added sulfur atom in amorphous Ti$_{42}$Si$_{8}$N$_{50}$, in one cell, at the most stable site, with nearby atoms Ti 2.35, Ti 2.40, Ti 2.46, Ti 2.48, Si 2.61 Å away, without zero-point energy by RPBE on rescaled r²SCAN geometries (remark: not checked against measurements; the glass itself settled at a site, which makes this unsure; a most stable site has a host atom moved to another place, and a lower one may have been missed; a learned potential made the glass) => energy change per atom on dissolving from triplet S$_{2}$ gas into the most stable site -1.97 eV